DFT results

Crystal; Case; Theory; Remark; Energy relative to AcB CaB stacking [meV per unit cell]
bilayer of ZrSSe (S-Zr-Se from the bottom) on ZrSSe (Se-Zr-S from the bottom) in AcB BcA stacking; stacking notation starts at the bottom, capitals mark anions; HSE06-D3(BJ) on r2SCAN+rVV10 geometries; "not checked against measurements; sensitive to the layer spacing, which this method didn't relax"; 102.56